Computed values

crystal; case; theory; remark; effective correlation energy U for charge state 0 [eV]; effective correlation energy U for charge state -1 [eV]; effective correlation energy U for charge state -2 [eV]
amorphous HfO2; Ir on Hf's site, mean over sites; hybrid DFT (HSE06); "this method failed its lab check; a learned potential made the glass"; 0.73; 1.30; -0.07